Simulation summary

| crystal | symmetry | case | method | remark | result |
|---|---|---|---|---|---|
| melt-quenched amorphous InGaZnO$_4$ (quench rate 270 K/ps) | - | O atom (bonded to 2 Ga and 2 Zn at 1.85 to 2.08 Å), melt-quench model no. 8, without defects | HSE06 on r2SCAN geometries | such values missed their lab check; a learned potential made the glass | C_Q(¹⁷O) -3.07 MHz |
| aqueous [PtCl4]²⁻ | - | square planar, singlet | B3LYP-D4/C-PCM with 12 explicit outer waters | - | mean bond length ⟨Pt–Cl⟩ 2.356 Å; hydrogen-bond number N$_{HB}$ (donor: solute, acceptor: outer waters) 0.00; number of HOH···solute hydrogen bonds from the outer waters 9 |
| Si–N scission by H2O (aq, H$_3$PO$_4$-assisted) at corner Si(OH)-NH of cage Si$_4$(NH)$_6$ (Si3N4 cluster model, H at other corners) | - | associative attack at 1 molar etchant, with 3 more water molecules included explicitly | ωB97M-V/C-PCM//B3LYP-D4 | this method missed its lab check | Gibbs free energy of the third intermediate (adduct) relative to the separated reactants at 25 °C -8.2 kJ/mol; fourth transition-state free energy with respect to infinitely separated reactants (2 hydrogen transfers, 25 °C) -2.2 kJ/mol; Gibbs free energy of the fourth intermediate (adduct) relative to the separated reactants at 25 °C -24.9 kJ/mol; G(fifth intermediate, adduct) − G(separated reactants) at 25 °C -6.7 kJ/mol; G$_{rel}$ of the product complex (25 °C, reference: infinitely separated reactants) -98.4 kJ/mol |
| ordered Hf$_{0.5}$Zr$_{0.5}$O$_2$ | P$\bar{1}$ | Si replacing O (Si$_{\mathrm{O}}$), ordered alloy, Wyckoff 2i, site environment 1 Hf + 2 Zr + 1 O, d$_{avg}$ = 2.20 Å | HSE06 | - | nearest-neighbour distance d$_{NN}$ of Si (neighbour: O), charge 0 1.76 Å; off-center distance of the Si dopant, charge state 0 1.30 Å; nearest-neighbour distance d$_{NN}$ of Si (neighbour: Zr), charge -2 2.41 Å; off-center distance of the Si dopant, charge state -2 1.08 Å |
| GaN:Sn (P6₃mc) with [Sn] = 6.1×10²⁰ cm⁻³ (1.39% of Ga sites) | - | neutral dopants on a regular lattice, r2SCAN cell of the dopant-free crystal, SOC off | r2SCAN | not checked against measurements | E$_F$ − E$_{CBM}$ of the pure host at equal electron concentration with a homogeneous compensating background charge 0.970 eV |
| CHC(O)CHCC(C)CC* + O* -> CCC(C)CCHC(C)O* + OH* on Ru (10$\bar{1}$1) | - | - | rev-vdW-DF2 | - | d(C–H) at the transition state for the bond being cleaved 1.38 Å; H-O separation at the saddle point for the nascent bond 1.29 Å; transition-state imaginary-mode wavenumber with immobile slab atoms, sign dropped 1628 cm^-1; Q$_{ads}$^TS (Bader, net) -2.82 e; ΔE$_{ZPE}$‡ for the forward reaction -0.15 eV |
| amorphous Si3N4 with 4.3 NH2 and 4.3 NH per nm² | - | reaction [C5H9O2]* + Hf(NMe2)4 → NMe2* + [C5H9O2]Hf(NMe2)3 (Hf(NMe2)4 = tetrakis(dimethylamido)hafnium) at a full inhibitor layer of pivalic acid (bound by tBuCOOH + NH2* → C5H9O2* + NH3; 3.4 per nm²), 1.16 nm² cell, gas at 10 Pa | transition-state theory on HSE06-D3(BJ)//r2SCAN+rVV10 | not checked against measurements; from a constrained structure, not a true saddle; its edge-sharing tetrahedra may be unusually reactive; one patch of a glass that a learned potential made; other bonds change too; the slab has a lower form; with estimated vibrations | k$_B$ T² d ln k/dT for the reaction from the adsorbed state at 250 °C 6.24 eV; log10(k/s⁻¹) from the adsorbed state at 250 °C -51.6; log10 of the reaction probability at 250 °C -65.3 |
| a-In–Ga–Zn–O with cation ratio In:Ga:Zn = 2:2:1 | - | In atom (bonded to 5 O; 2.78 Å from the defect) at interstitial H (charge -1; as a hydroxyl; nearest metals In at 2.6 Å, Ga at 2.7 Å, In at 2.8 Å, In at 2.9 Å and In at 2.9 Å) | HSE06 on r2SCAN geometries | such values missed their lab check, which had only other elements; a learned potential made the glass; the structure isn't a minimum in HSE06; metals trap two of the electrons, and in HSE06 such forms are almost never as stable as charge +1; includes a lasting rearrangement of the glass | C_Q (e²qQ/h) of ¹¹⁵In 283 MHz |
| bare Ge(100) p(2×2) surface with tilted dimers | - | O atom (bonded to H and C) of intact adsorbed acetic acid, coverage 0.78 × 10¹⁴ cm⁻² | r2SCAN on r2SCAN+rVV10 geometries | - | ground-state Bader charge of O -1.20 e |
| gaseous methoxo(methyl)bis(methylcyclopentadienyl)hafnium (Hf(MeCp)2Me(OMe)) | - | C atom (bonded to 3 H and Hf), free molecule | r2SCAN on r2SCAN+rVV10 geometries | - | ground-state Bader charge of C -0.43 e; net Bader charge of the core-ionized carbon atom, core-hole charge included -1.20 e |
| reaction [Pb(H$_2$O)$_6$]²⁺ + NH$_2$OH ⇌ [Pb(NH$_2$OH)(H$_2$O)$_5$]²⁺ + H$_2$O in aqueous solution | - | ligand, in any protonation state: hydroxylamine | PBE0-D3(BJ)/SMD//B3LYP-D4 with 12 explicit outer waters | the same calculation in ωB97M-V/SMD missed its lab check; the method's mean absolute error on like measurements is 2.2 log units | log10 of the association constant at 25 °C 3.1 |
| monoclinic hafnium(IV) oxide | P2$_1$/c | interstitial W (W$_{\mathrm{i}}$) | r2SCAN | this charge state isn't settled | nearest-neighbour distance d$_{NN}$ of W (neighbour: O), charge +4 1.87 Å |
| amorphous SiO2 with 4.1 OH per nm² | - | (cyclopentadienyl)tris(dimethylamido)hafnium adsorbed on a full inhibitor layer of butyl(dimethylamino)dimethylsilane (bound by SiMe2(nBu)(NMe2) + H* → SiC6H15* + C2H7N; 2.1 per nm²), less one molecule per cell,, 1.45 nm² cell | ωB97M-V//r2SCAN+rVV10 | not checked against measurements; one patch of a glass that a learned potential made; the slab has a lower form | energy change on adsorption of the intact molecule (negative if bound) -1.08 eV |
| zircon-type ZrSiO$_4$ | - | F-H pair (F$_{\mathrm{O}}$–H$_{\mathrm{i}}$), ground-state structure at each charge state q | DD-r2SCAN | the pair may not be bound; not checked against measurements | charge-state +2 relaxation volume, Fermi level pinned to the valence band edge 4.1 Å^3; relaxation volume at charge +2, Fermi level at the bottom of the conduction band 12.7 Å^3; rate of change of the formation energy with equibiaxial tensile strain in (001), charge +2, Fermi level at the top of the valence band -79 meV/%; strain derivative of the defect formation energy for uniaxial stress along [100] (tensile strain positive), charge state +2, E$_F$ at the VBM, minimum over defect orientations -116 meV/%; formation energy change per unit tensile strain under [100] uniaxial stress, highest value over orientations, q = +2, E$_F$ at the valence band maximum 41 meV/% |
| SiH2I2 + AlCl3 → SiHClI2 + AlHCl2 ligand-exchange transition state in the gas phase | - | along the singlet reaction coordinate | ωB97X-D3(BJ) | - | bond-forming Al···H distance 1.61 Å; MBO of the forming Al–H bond 0.62 |
| gaseous BH2(SiMe3)⁻ | - | doublet, anion of: (trimethylsilyl)borane | ωB97X-D3(BJ) | - | centre-to-ligand B–H distance 1.218 Å; R_B–Si 1.963 Å; H–B–H angle 118 degrees; H–B–Si angle 121 degrees |